Calculated properties

According to PBEsol, Sr/Hf co-doped CaTiO3 perovskite (4 Sr replacing Ca and 4 Hf replacing Ti per 8 f.u.) (one quasi-random cell, stress-free, space group P1, pseudocubic axes a ≤ b ≤ c) (remark: not checked against measurements; the perovskite cell's tilts and polarity may come from its cation order) has a maximum deviation of the cell angles from 90° of 0.1 deg.